First-principles data

Calculations on Ta(NtBu)(NEt2)3 adsorbed on Si(100)-(2×1), with one OH and one H on each dimer, and every OH on the same side of the row (coverage 0.42 per nm², intact) with HSE06-D3//r2SCAN+rVV10 (remark: not checked against measurements; at best metastable, as a reacted form is lower in r2SCAN+rVV10) yield a ΔE$_{ads}$ (negative means binding) of -1.12 eV.